Simulation summary

Within AMSET (on r2SCAN's bands), Be2C (Fm-3m) is found to have an electron drift mobility in the photodiode of 2185.6 cm² V⁻¹ s⁻¹ and a mobility μp of holes in the photodiode material of 1414.4 cm² V⁻¹ s⁻¹.

Within AMSET (on r2SCAN+U's bands), RaNiO2 (Cmcm) is found to have an electron drift mobility in the photodiode of 2.3 cm² V⁻¹ s⁻¹ and a mobility μp of holes in the photodiode material of 2.0 cm² V⁻¹ s⁻¹.

RaPtS2 (Cmcm) was studied in AMSET (on r2SCAN+U's bands), where its electron drift mobility in the photodiode equals 9.3 cm² V⁻¹ s⁻¹ and its mobility μp of holes in the photodiode material equals 4.1 cm² V⁻¹ s⁻¹.

Within AMSET (on HSE06's bands), orthorhombic Sr2Si (Pnma) is found to have an electron drift mobility in the photodiode of 134.5 cm² V⁻¹ s⁻¹ and a mobility μp of holes in the photodiode material of 39.8 cm² V⁻¹ s⁻¹.

24R-SiC (R3m) was studied in AMSET (on r2SCAN's bands), where its electron drift mobility in the photodiode equals 1097.2 cm² V⁻¹ s⁻¹ and its mobility μp of holes in the photodiode material equals 340.4 cm² V⁻¹ s⁻¹.

monoclinic dysprosia was studied in AMSET (on r2SCAN's bands), where its electron drift mobility in the photodiode equals 13.7 cm² V⁻¹ s⁻¹ and its mobility μp of holes in the photodiode material equals 2.8 cm² V⁻¹ s⁻¹.

Within AMSET (on r2SCAN's bands), As16S17 (P1) is found to have an electron drift mobility in the photodiode of 12.0 cm² V⁻¹ s⁻¹ and a mobility μp of holes in the photodiode material of 11.1 cm² V⁻¹ s⁻¹.

Within AMSET (on r2SCAN's bands), Tl2Nb3Cl9 (C2/m) is found to have an electron drift mobility in the photodiode of 0.1 cm² V⁻¹ s⁻¹ and a mobility μp of holes in the photodiode material of 0.8 cm² V⁻¹ s⁻¹.

Within AMSET (on HSE06's bands), orthorhombic zinc tin nitride (Pna21) (wavelength: 248, thickness: 2000, diameter: 80, bias: 5, gap: HSE06, bands: hse06) is found to have an electron drift mobility in the photodiode of 2120.4 cm² V⁻¹ s⁻¹ and a mobility μp of holes in the photodiode material of 59.5 cm² V⁻¹ s⁻¹.

Within AMSET (on r2SCAN's bands), BaSrMgO3 (C2/c) (wavelength: 213, thickness: 1200, diameter: 40, bias: 3, gap: HSE06, bands: semilocal) is found to have an electron drift mobility in the photodiode of 37.7 cm² V⁻¹ s⁻¹ and a mobility μp of holes in the photodiode material of 2.1 cm² V⁻¹ s⁻¹.

ZrGeTe4 (Cmc21) (wavelength: 620, thickness: 100, diameter: 5, bias: 1.2, gap: HSE06, bands: hse06) was studied in AMSET (on HSE06's bands), where its electron drift mobility in the photodiode equals 151.8 cm² V⁻¹ s⁻¹ and its mobility μp of holes in the photodiode material equals 176.8 cm² V⁻¹ s⁻¹.

Ge3WO6 (C2/c) was studied in AMSET (on r2SCAN's bands), where its electron drift mobility in the photodiode equals 6.4 cm² V⁻¹ s⁻¹ and its mobility μp of holes in the photodiode material equals 4.5 cm² V⁻¹ s⁻¹.

La3AsS6 (Cmc21) was studied in AMSET (on r2SCAN's bands), where its electron drift mobility in the photodiode equals 4.8 cm² V⁻¹ s⁻¹ and its mobility μp of holes in the photodiode material equals 7.4 cm² V⁻¹ s⁻¹.

Zn2AlO2N (Pca21) (wavelength: 405, thickness: 400, diameter: 20, bias: 0.8, gap: HSE06, bands: semilocal) was studied in AMSET (on r2SCAN's bands), where its electron drift mobility in the photodiode equals 236.2 cm² V⁻¹ s⁻¹ and its mobility μp of holes in the photodiode material equals 14.2 cm² V⁻¹ s⁻¹.

YBiSe3 (R3m) (wavelength: 850, thickness: 1500, diameter: 30, bias: 3, gap: HSE06, bands: hse06, hole mobility: 10, shift: 0.45) was studied in AMSET (on HSE06's bands) (remark: with an input set by hand), where its electron drift mobility in the photodiode equals 30.2 cm² V⁻¹ s⁻¹.

Within AMSET (on r2SCAN's bands), thallium gallium telluride (I4/mcm) is found to have an electron drift mobility in the photodiode of 32.4 cm² V⁻¹ s⁻¹ and a mobility μp of holes in the photodiode material of 23.1 cm² V⁻¹ s⁻¹.

Within AMSET (on r2SCAN's bands), orpiment (As2S3) (P21/c) is found to have an electron drift mobility in the photodiode of 15.5 cm² V⁻¹ s⁻¹ and a mobility μp of holes in the photodiode material of 22.0 cm² V⁻¹ s⁻¹.

Within AMSET (on HSE06's bands), ilmenite-type TlSbO3 (R-3) is found to have an electron drift mobility in the photodiode of 4.8 cm² V⁻¹ s⁻¹ and a mobility μp of holes in the photodiode material of 13.5 cm² V⁻¹ s⁻¹.

Hg2ZnS3 (Cmc21) was studied in AMSET (on HSE06's bands), where its electron drift mobility in the photodiode equals 313.2 cm² V⁻¹ s⁻¹ and its mobility μp of holes in the photodiode material equals 16.2 cm² V⁻¹ s⁻¹.

Within AMSET (on r2SCAN's bands), NbS2BrCl (P-1) is found to have an electron drift mobility in the photodiode of 16.0 cm² V⁻¹ s⁻¹ and a mobility μp of holes in the photodiode material of 6.7 cm² V⁻¹ s⁻¹.

Na9ScMo6O24 (R-3) was studied in AMSET (on r2SCAN's bands), where its electron drift mobility in the photodiode equals 0.2 cm² V⁻¹ s⁻¹ and its mobility μp of holes in the photodiode material equals 0.2 cm² V⁻¹ s⁻¹.

GeSi2O6 (C2/c) was studied in AMSET (on r2SCAN's bands), where its electron drift mobility in the photodiode equals 72.0 cm² V⁻¹ s⁻¹ and its mobility μp of holes in the photodiode material equals 4.7 cm² V⁻¹ s⁻¹.

PdTeI2 (P-1) (wavelength: 850, thickness: 800, diameter: 10, bias: 2.8, gap: HSE06, bands: hse06, hole mobility: 4.9) was studied in AMSET (on HSE06's bands) (remark: with an input set by hand), where its electron drift mobility in the photodiode equals 48.9 cm² V⁻¹ s⁻¹.

Within AMSET (on r2SCAN's bands), yellow-phase rubidium tin iodide (Pnma) is found to have an electron drift mobility in the photodiode of 8.8 cm² V⁻¹ s⁻¹ and a mobility μp of holes in the photodiode material of 3.8 cm² V⁻¹ s⁻¹.